DFT results

CdIn2GeP4 (space group I-42m) was studied in MACE-MPA-0 (machine-learned potential), where its bulk modulus equals 67 GPa.
Ba3Sr3Pb2SbGe3 (space group C2, no. 5) was studied in SevenNet-0 (machine-learned potential), where its bulk modulus equals 29 GPa.